Simulation summary

When the nickel interstitial in β-SiC is calculated with DD-RSH-CAM, the distance between Ni and its nearest neighbor C in the +2 charge state is 1.93 Å, the distance between Ni and its nearest neighbor C in the +1 charge state is 1.95 Å and the distance between Ni and its nearest neighbor C in the 0 charge state is 1.98 Å.